{"formula": "1,3-cyclohexadiene on Ru(0001)", "case": "1.02 nm² cell, chd: 1,3-cyclohexadiene", "xc": "optB88-vdW//rev-vdW-DF2", "remark": "not checked against measurements", "mean adsorption energy per adsorbate (negative if bound) (2.0 per nm²) [eV]": -2.14, "mean adsorption energy per adsorbate (negative if bound) (2.9 per nm²) [eV]": -1.98}
{"formula": "clean (110) surface of NiAl", "case": "N atom (bonded to 2 C and Ti, and to Al of the surface; one of 2 alike) of intact adsorbed Ti(NMe2)4, adsorption density 1.08 nm⁻²", "xc": "RPBE ΔSCF on r2SCAN+rVV10 geometries", "remark": "not checked against measurements", "core-level N 1s binding-energy shift (relative to N bonded to 2 C and Ti in gaseous Ti(NMe2)4, after adding the adsorbate-free surface's work function) [eV]": 0.11}
{"formula": "CCHCHCHCC(a) → CCHCHCHC(a) + C(a) on the rhodium (211) surface", "xc": "rev-vdW-DF2", "remark": "this method missed its lab check", "activation barrier from the adsorbed reactant [eV]": 1.23}
{"formula": "tetragonal Nb4NiSi (niobium nickel silicide)", "sg": "No. 124", "case": "r2SCAN-relaxed structure", "xc": "r2SCAN+SOC + Boltzmann transport with a constant mean free path", "remark": "the same calculation in r2SCAN missed its lab check; so anisotropic that a polycrystal's value can lie far from the mean", "apparent carrier density from the size of the mean Hall coefficient at 295 K [×10²² cm⁻³]": 1.77, "Hall mobility at 295 K per nm of mean free path [cm²/(V s)]": 2.09}
{"formula": "α-cristobalite SiO2(101) with 4.9 single silanols per nm²", "case": "surface O atom (bonded to Si, and to Hf of the adsorbate; 0.4 Å below the adsorbate-free surface's top heavy atom) beside the adsorbed product of the step O-Hf(C5H5)(NMe2)(OH)* + H2O → O-Hf(C5H5)(OH)2* + HNMe2 (earlier: HfCp(NMe2)3 binds at O-H and loses NMe2 as HNMe2, then H2O replaces the grafted group's NMe2 with OH, releasing HNMe2), coverage 0.61 per nm²", "xc": "r2SCAN on r2SCAN+rVV10 geometries", "remark": "the product may have lower forms", "Bader charge of O (ground state) [e]": -1.46, "Bader charge of O (with the core hole, counting its charge) [e]": -0.83}
{"formula": "Pt", "sg": "Fm-3m", "case": "free-standing 0.58 nm diameter [111] nanowire, 12 atoms per repeat", "xc": "GGA-PBEsol", "mean change in bond length on relaxing from the ideal cut [%]": -2.4, "largest distance between nuclei across the wire [Å]": 4.3}
{"formula": "bare Cu(111)", "case": "Hf atom (bonded to 4 O, and to 2 Cu of the surface) of intact adsorbed Hf(OMe)4, coverage 1.14 per nm²", "xc": "r2SCAN+rVV10", "shortest bond length Hf-O [Å]": 1.89, "longest bond length Hf-O [Å]": 2.06, "shortest bond length Hf-Cu (to the surface) [Å]": 2.82, "longest bond length Hf-Cu (to the surface) [Å]": 3.12, "height above the adsorbate-free surface's top heavy atom [Å]": 2.6}
{"formula": "fluorinated β-Ga2O3 (010) surface with an F coverage of 11.6 nm⁻²", "case": "ligand transfer F* + GaCl3 → Cl* + GaFCl2, which hands Cl to a top Ga atom (originally bonded to 3 F and 2 O), 1.37 nm² supercell", "xc": "HSE06-D3(BJ)//r2SCAN+rVV10", "remark": "r2SCAN+rVV10 missed its lab check on barriers; a higher saddle may lie on the way; a lower path may exist; the ligand ends on another atom; the surface is metastable, as it has a lower form", "overall barrier (largest rise from any state to a later one, desorption included) [eV]": 1.86}
{"formula": "amorphous InGaZnO4", "case": "In atom (bonded to 5 O; 2.65 Å from the defect) at interstitial H (charge +1; as a hydroxyl; nearest metals Ga at 2.5 Å, Ga at 2.6 Å, In at 2.6 Å, Ga at 2.9 Å and Zn at 3.1 Å)", "xc": "LAK on r2SCAN geometries", "remark": "such values missed their lab check, which had only other elements; a learned potential made the glass", "quadrupole coupling C_Q of ¹¹⁵In [MHz]": 321}
{"formula": "Bi interstitial in hydrogenated amorphous silicon carbonitride (a-SiCN:H, 39 at.% H)", "case": "charge +2, Fermi level at the gap centre, ⟨lowest-energy site⟩ averaged over the simulation cells", "xc": "r²SCAN", "remark": "not checked against measurements; the glass is a bond-switching model; the glass settled further in some cells", "solution energy (against bulk Bi) [eV]": 4.54, "solution energy (against a free Bi atom) [eV]": 2.26}
{"formula": "vacuum-separated HfO2 (010) slab containing 6 cation planes and constructed from the non-centrosymmetric orthorhombic structure (space group Pca2_1)", "case": "polar c axis, 1×2 supercell, clean surfaces", "xc": "HSE06 on r2SCAN+rVV10 geometries", "remark": "not checked against measurements", "surface energy (mean of both faces) [J/m²]": 1.9, "energy relative to the bulk monoclinic (P21/c) phase [meV per cation]": 600.2, "energy of the crystal that it was cut from relative to the bulk monoclinic (P21/c) phase [meV per cation]": 72.4, "magnitude of the difference between its faces' vacuum levels [eV]": 0.00}
{"formula": "conversion of adsorbed Ti(CH3)Cl3 and adsorbed hydrogen into adsorbed TiCl3 and adsorbed CH4 on N/Ti-terminated TiN(100)", "xc": "rev-vdW-DF2", "remark": "this method puts whole depositions too far uphill", "reaction energy (each species adsorbed separately) [eV]": -0.04}
{"formula": "W(110) (clean surface)", "case": "reaction MoOF4 → MoF4* + O* at a full inhibitor layer of acetic acid (bound by AcOH → C2H3O2* + ½ H2; 7.4 per nm²), surface cell area 1.48 nm², p = 10 Pa", "xc": "transition-state theory on r2SCAN+rVV10", "remark": "not checked against measurements; each molecule is taken to wait as the bound ion; from a constrained structure, not a true saddle; the adsorbed precursor is ionized, so this holds only at about one per cell; the inhibitors move aside, over an unknown barrier; the product can fall back, so it assumes a further step that takes 1 s; with estimated vibrations", "log10 of the net rate per site in s⁻¹, ignoring competing reactions (250 °C)": -8.8, "log10 of the net rate per site in s⁻¹, ignoring competing reactions (400 °C)": -6.1, "log10 of the net rate per site in s⁻¹, ignoring competing reactions (550 °C)": -6.1}
{"formula": "substitutional Al on Ru sites at the RuAl(110)/TiN(111) interface (Ti-terminated TiN)", "case": "1.64 nm² per antisite atom, 13:21 surface unit cells, rotation angle 11.3°, misfit strains of 1.7% and -1.2% taken up by TiN", "xc": "r²SCAN", "remark": "this method missed its lab check; an idealized interface, with no sites tried inside the TiN; the conductor would break within itself first", "Rice-Wang change in the work of separation per antisite atom (negative if embrittling) (antisite atom on the RuAl fracture surface) [eV]": -1.02, "change in the work of separation per area (antisite atom on the RuAl fracture surface) [J/m²]": -0.10}
{"formula": "CO on clean Ir(111)", "case": "undissociated, 0.98 molecules/nm²", "xc": "RPBE", "shortest bond from adsorbate C to surface Ir [Å]": 1.85}
{"formula": "4H-SiC", "case": "silicon self-interstitial, 4H polytype, charge +3, spin 1/2, about C3v symmetry, nucleus: C with 4 Si at 1.88 to 1.90 Å, 4.47 Å from the atom with the most spin", "xc": "r2SCAN on HSE06 geometries", "remark": "this charge is never the stable one; in a test radical the isotropic part was over 25% off the all-electron value", "isotropic ¹³C hyperfine coupling a [MHz]": 5.89, "axial ¹³C hyperfine coupling b (A∥ = a + 2b) [MHz]": 0.33}
{"formula": "silyl-transfer reaction IrH(CO)4 + Si2H6 → Ir(SiH3)(CO)4 + SiH4 in the gas phase", "xc": "PBE0-D3(BJ)//ωB97X-D3(BJ)", "remark": "not checked against measurements", "reaction enthalpy at 298 K [kJ/mol]": -31.9}
{"formula": "magnesium- and zirconium-codoped wurtzite Al0.75Sc0.25N, with 2.08% and 2.08% of cation sites occupied, respectively", "case": "zero external stress, random alloy modelled by one Al34Sc12ZrMgN48 SQS", "xc": "r2SCAN+rVV10", "volume per cation site [Å³]": 22.72, "c/a ratio": 1.549, "mean internal parameter u": 0.3917}
{"formula": "SiClCH3* → CH3* + SiCl* on Si-terminated C54-TiSi2(111)", "xc": "RPBE//rev-vdW-DF2", "remark": "not checked against measurements", "reaction energy (each species adsorbed separately) [eV]": 0.53}
{"formula": "an O vacancy in amorphous In-Ga-Zn oxide (In:Ga:Zn = 2:1:1)", "xc": "DD-PBE0 + transition-state theory with r2SCAN prefactors", "remark": "a learned potential made the glass; not checked against measurements", "standard deviation over samples of the activation energy of the defect's diffusivity (charge +2, 100 to 400 °C) [eV]": 0.22}
{"formula": "aqueous conversion of [Zr(C3H2O4)(OH)2(H2O)3] (distorted pentagonal bipyramidal, singlet, ligand bound by 2 carboxyl O) to [Zr(C3H3O4)(OH)3(H2O)2] (octahedral, singlet, ligand bound by 1 carboxyl O, protonated at carboxyl O)", "case": "balanced by liquid water; ligand, in any protonation state: malonate", "xc": "PBE0-D3(BJ)/SMD//B3LYP-D4 with no outer waters", "remark": "not checked against measurements", "standard Gibbs energy change at 25 °C [kJ/mol]": 4.3}
{"formula": "amorphous oxide with a metal composition of In:Ga:Zn = 1:1:4", "case": "In atom (bonded to 6 O; 3.64 Å from the defect) at an O vacancy holding one H (charge +1; as H on metal; the missing O was bonded to 1 Ga and 2 Zn; nearest metals Zn at 1.9 Å, Ga at 1.9 Å, Zn at 2.3 Å, Zn at 3.5 Å and In at 3.6 Å)", "xc": "HSE06 on r2SCAN geometries", "remark": "such values missed their lab check, which had only other elements; a learned potential made the glass", "quadrupole coupling C_Q of ¹¹⁵In [MHz]": -162}
{"formula": "amorphous oxide with a metal composition of In:Ga:Zn = 2:3:1", "case": "O atom (bonded to 2 Ga and 1 Zn; 3.06 Å from the defect) at an O vacancy holding one H (charge -1; as H on metal; the missing O was bonded to 1 In, 2 Ga and 1 Zn; nearest metals Zn at 1.5 Å, Ga at 1.8 Å, Ga at 2.1 Å, Zn at 2.6 Å and In at 3.6 Å)", "xc": "r²SCAN", "remark": "not checked against measurements; a learned potential made the glass; metals trap two of the electrons, and in HSE06 such forms are almost never as stable as charge +1; without the cell's charged background, about 0.2 eV higher per unit of positive charge; with the core hole its sign may differ", "initial-state O 1s binding-energy shift (relative to its element's mean in the defect-free film) [eV]": -0.33, "initial-state O 1s binding-energy shift (relative to the same atom without the defect) [eV]": 0.09}
{"formula": "sodium- and indium-codoped wurtzite ZnO, with 8.33% and 8.33% of cation sites occupied, respectively", "case": "zero external stress, random alloy modelled by one Zn40Na4In4O48 SQS", "xc": "r2SCAN+rVV10", "remark": "not checked against measurements", "lattice constant a [Å]": 3.288, "lattice constant c [Å]": 5.221}
{"formula": "orthorhombic Rh4Pb5 intermetallic", "sg": "No. 69", "case": "relaxed using the r2SCAN functional, a the shortest axis and c the longest", "xc": "PBEsol + Boltzmann transport with a constant mean free path", "remark": "the same calculation in r2SCAN missed its lab check; a component's sign depends on the scattering that is assumed", "ordinary weak-field Hall coefficient at 295 K (negative if electron-like) (field along a) [×10⁻¹⁰ m³/C]": 4.36, "ordinary weak-field Hall coefficient at 295 K (negative if electron-like) (field along b) [×10⁻¹⁰ m³/C]": 1.09, "ordinary weak-field Hall coefficient at 295 K (negative if electron-like) (field along c) [×10⁻¹⁰ m³/C]": 5.57, "ordinary weak-field Hall coefficient at 295 K (negative if electron-like) (averaged over directions) [×10⁻¹⁰ m³/C]": 3.67}
{"formula": "H on O's site in a stack of monoclinic ZrO2(010) between TiN(001) electrodes with 5.5 more O per nm²", "case": "2.0 Å from the electrode's outer plane at interface 1, at a site bonded to 1 Ti + 2 Zr, 9.2×10¹³ per cm²", "xc": "GGA-PBEsol", "remark": "one site in one model; the defect moves or rebonds away from this site; includes another atom's leaving its site; includes a wider rearrangement of the stack; not checked against measurements", "formation energy at the electrode's Fermi level (against H2 molecules and O2 molecules) [eV]": 1.09}
{"formula": "orthorhombic CaRh2B2 (calcium rhodium boride)", "sg": "No. 70", "case": "relaxed using the r2SCAN functional, a the shortest axis and c the longest", "xc": "LAK", "ballistic conductance per area (across the (001) plane) [×10¹⁵ S/m²]": 0.120, "ballistic conductance per area (across the (100) plane) [×10¹⁵ S/m²]": 0.190, "ballistic conductance per area (across the (010) plane) [×10¹⁵ S/m²]": 0.205, "ballistic conductance per area (across the (110) plane) [×10¹⁵ S/m²]": 0.197, "ballistic conductance per area (across the (101) plane) [×10¹⁵ S/m²]": 0.191, "ballistic conductance per area (across the (011) plane) [×10¹⁵ S/m²]": 0.184}
{"formula": "an isolated pair of neutral H and K atoms", "case": "lowest electronic state found, relative to the separate atoms", "xc": "scalar-relativistic CCSD(T)", "remark": "not checked against measurements", "interaction energy (0.05 Å apart) [eV]": 3924.8, "interaction energy (0.07 Å apart) [eV]": 2515.7, "interaction energy (0.1 Å apart) [eV]": 1507.4, "interaction energy (0.125 Å apart) [eV]": 1067.9, "interaction energy (0.15 Å apart) [eV]": 796.2, "interaction energy (0.2 Å apart) [eV]": 493.4}
{"formula": "amorphous In-Ga-Zn oxide (In:Ga:Zn = 2:2:1)", "case": "Zn atom (bonded to 4 O; 3.38 Å from the defect) at interstitial H (charge +1; as a hydroxyl; nearest metals Ga at 2.4 Å, In at 2.6 Å, In at 2.7 Å, In at 3.0 Å and Ga at 3.3 Å)", "xc": "LAK on r2SCAN geometries", "remark": "such values missed their lab check; a learned potential made the glass; includes a lasting rearrangement of the glass", "quadrupole coupling C_Q of ⁶⁷Zn [MHz]": 14.6}
{"formula": "the aqueous cleavage of the Si-N bond of Si(OH)3-NH2 (a cluster model of silicon nitride) by acid hydrolysis with H3O⁺", "case": "no further explicit waters, etchant at 1 mol/L, associative path", "xc": "DLPNO-CCSD(T)/CBS//B3LYP-D4 plus ωB97M-V/SMD solvation", "remark": "this method missed its lab check; the change with temperature is unreliable; with so few waters the separated reactants lie too high, so the etchant seems too reactive; ωB97M-V's Si-N barriers are far below those from measured etch rates", "log10 of the Eyring rate per bond in s⁻¹ (80 °C, 1 mol/L of etchant)": 2.0, "log10 of the Eyring rate per bond in s⁻¹ (160 °C, 1 mol/L of etchant)": 4.0}
{"formula": "gaseous SiHMe2Cl", "case": "name: chlorodimethylsilane", "xc": "ωB97M-V//ωB97X-D3(BJ)", "remark": "the ion is at best metastable", "adiabatic electron affinity [eV]": -0.79}
{"formula": "perovskite cell of 8 SrTiO3 units with 4 of its strontium atoms replaced by calcium", "case": "one special quasirandom structure, (110) film biaxially strained by +2%, space group P1, pseudocubic a ≤ b", "xc": "GGA-PBEsol", "remark": "the same calculation in PBEsol on the r2SCAN+rVV10 structure missed its lab check; for one orientation of the dopants", "optical permittivity along a": 5.93, "optical permittivity along b": 5.43, "optical permittivity along c": 5.74}